compound & symmetry & method & result \\
\hline
RbRuF$_{6}$ & R$\bar{3}$ & r2SCAN+rVV10 & mass per unit volume 4.19 g/cm³; ΔE vs. competing phases -167 meV/atom; atomization energy per atom 4.02 eV per atom \\
WReP & F$\bar{4}$3m & rev-vdW-DF2 & mass per unit volume 13.37 g/cm³; ΔE vs. competing phases 461 meV/atom; total density of states (TDOS) at E$_{F}$ 0.19 per eV per atom \\
Lu(OH)$_{2}$Cl & Pnma & r2SCAN+D4 & mass per unit volume 5.98 g/cm³; ΔE vs. competing phases -41 meV/atom \\
YBi$_{2}$O$_{4}$I & P4/mmm & r2SCAN & mass per unit volume 7.83 g/cm³; ΔE vs. competing phases -58 meV/atom; atomization energy per atom 4.76 eV per atom \\